- θ-CuAl2 asymmetric 31° (-5 -3 4)/(-3 2 1) GB with interstitial C, site ranked 31 of 95 from the most stable by a learned potential, 0.91 solute atoms per nm²: RPBE (remark: not checked against measurements) segregation energy E_seg referenced to the lowest-energy site in bulk CuAl2 (negative = favorable) 0.22 eV